Computed values

Q: What does r²SCAN+rVV10 give for the (101) surface plane of CuIn3As2Se2 (P-4m2) (top layer Cu, then Se)?
A: The vacuum work function is 4.70 eV.

Task: estimate the r²SCAN result for the (0001) surface plane of LiNbO3-type ZnSnO3 (top layer half a plane of Sn, then Zn).
Answer: vacuum work function 6.11 eV